First-principles data

crystal, case, method, remark, result
amorphous In-Ga-O with In:Ga = 1:2, "Ga atom (with a share of the trapped electrons; neighbours O at 1.90, 1.91 and 1.95 Å; nearest metal In at 2.69 Å; 1.46 Å from the defect) at an O vacancy holding one H (charge -1; as H on metal; the missing O was bonded to 1 In and 2 Ga; nearest metals Ga at 1.5 Å, In at 1.6 Å, Ga at 2.3 Å, Ga at 3.3 Å and In at 3.4 Å)", HSE06 ΔSCF on r2SCAN geometries, "not checked against measurements; a learned potential made the glass; metals trap two of the electrons, and in HSE06 such forms are almost never as stable as charge +1; without the cell's charged background, about 0.2 eV higher per unit of positive charge", "Ga 2p chemical shift in binding energy, referenced to the average of all Ga sites in the defect-free film -0.64 eV"
amorphous Ga-Zn-O with Ga:Zn = 2:1, nearest metal to an H on metal at an O vacancy holding two H (charge +2), LAK ΔSCF on r2SCAN geometries, "not checked against measurements; a learned potential made the glass; without the cell's charged background, about 0.2 eV higher per unit of positive charge; most sites include a lasting rearrangement of the glass", "site-averaged Ga 2p CLS (7 Ga sites, site BE minus mean Ga BE in the defect-free film) 0.30 eV; lowest Ga 2p binding energy shift among 7 Ga sites with respect to the Ga average in the defect-free film -0.06 eV; Ga 2p core-level shift (CLS) from the mean Ga 2p BE of the defect-free film, maximum across the 7 sites that are Ga 0.81 eV; Ga 2p core-level shift (CLS) from the mean Ga 2p binding energy of the defect-free film, averaged over the 4 sites with 3 O and 1 H nearest neighbours 0.19 eV; Ga 2p core-level shift (CLS) from the mean Ga 2p binding energy of the defect-free film, averaged over the 3 sites with 4 O and 1 H nearest neighbours 0.45 eV"
amorphous In-Ga oxide (In:Ga = 1:1), "Ga atom (neighbours O at 1.81, 1.84, 1.88 and 1.89 Å; nearest metal Ga at 3.18 Å; 2.4 Å from the defect) at interstitial H (charge +1; as a hydroxyl; nearest metals Ga at 2.4 Å, Ga at 2.7 Å, In at 2.8 Å, In at 2.8 Å and In at 2.8 Å)", HSE06 ΔSCF on r2SCAN geometries, "not checked against measurements; a learned potential made the glass; without the cell's charged background, about 0.2 eV higher per unit of positive charge", "Ga 2p chemical shift in binding energy, referenced to the average of all Ga sites in the defect-free film 0.47 eV"
amorphous In-Ga-O with In:Ga = 2:1, "Ga atom (neighbours O at 1.84, 1.88, 1.98 and 2.04 Å; H at 1.77 Å; nearest metal In at 3.30 Å; 1.77 Å from the defect) at an O vacancy holding one H (charge +1; as H on metal; the missing O was bonded to 1 In and 2 Ga; nearest metals Ga at 1.8 Å, Ga at 2.0 Å, In at 2.6 Å, In at 3.3 Å and In at 3.3 Å)", HSE06 ΔSCF on r2SCAN geometries, "not checked against measurements; a learned potential made the glass; without the cell's charged background, about 0.2 eV higher per unit of positive charge", "Ga 2p chemical shift in binding energy, referenced to the average of all Ga sites in the defect-free film 0.34 eV"
amorphous In-Ga-Zn-O (In:Ga:Zn = 1:4:1), "Ga atom (neighbours O at 1.83, 1.89 and 1.94 Å; H at 1.52 Å; nearest metal Ga at 3.11 Å; 1.52 Å from the defect) at an O vacancy holding one H (charge -1; as H on metal; the missing O was bonded to 1 In and 2 Ga; nearest metals In at 1.7 Å, Ga at 1.9 Å, Ga at 1.9 Å, Ga at 3.2 Å and Ga at 3.6 Å)", r2SCAN ΔSCF, "not checked against measurements; a learned potential made the glass; metals trap two of the electrons, and in HSE06 such forms are almost never as stable as charge +1; without the cell's charged background, about 0.2 eV higher per unit of positive charge", "Ga 2p chemical shift in binding energy, referenced to the average of all Ga sites in the defect-free film -0.38 eV"
amorphous In-Ga-O with In:Ga = 1:5, "Ga atom (with a share of the trapped electrons; neighbours O at 1.87, 1.88 and 1.92 Å; nearest metal Ga at 2.41 Å; 2.88 Å from the defect) at interstitial H (charge -1; as a hydroxyl; nearest metals Ga at 2.6 Å, Ga at 2.7 Å, Ga at 2.8 Å, Ga at 2.9 Å and Ga at 3.0 Å)", HSE06 ΔSCF on r2SCAN geometries, "not checked against measurements; a learned potential made the glass; metals trap two of the electrons, and in HSE06 such forms are almost never as stable as charge +1; includes a lasting rearrangement of the glass; without the cell's charged background, about 0.2 eV higher per unit of positive charge", "Ga 2p chemical shift in binding energy, referenced to the average of all Ga sites in the defect-free film -0.66 eV"
amorphous In-Ga-Zn-O (In:Ga:Zn = 3:2:1), "Ga atom (neighbours O at 1.81, 1.83, 1.84 and 1.90 Å; nearest metal Zn at 3.00 Å), defect-free, quenched sample 7", LAK ΔSCF on r2SCAN geometries, not checked against measurements; a learned potential made the glass, "Ga 2p chemical shift in binding energy, referenced to the average of all Ga sites in the defect-free film 0.21 eV"
amorphous In-Ga-Zn-O (In:Ga:Zn = 1:2:1), "Ga atom (neighbours O at 1.78, 1.85, 1.86 and 2.10 Å; nearest metal Zn at 2.91 Å; 2.61 Å from the defect) at an O vacancy (charge +2; the missing O was bonded to 1 In, 1 Ga and 1 Zn; nearest metals In at 2.1 Å, Zn at 2.3 Å, Ga at 2.6 Å, Ga at 3.7 Å and Ga at 3.9 Å)", HSE06 ΔSCF on r2SCAN geometries, "not checked against measurements; a learned potential made the glass; without the cell's charged background, about 0.2 eV higher per unit of positive charge", "Ga 2p chemical shift in binding energy, referenced to the average of all Ga sites in the defect-free film 0.45 eV"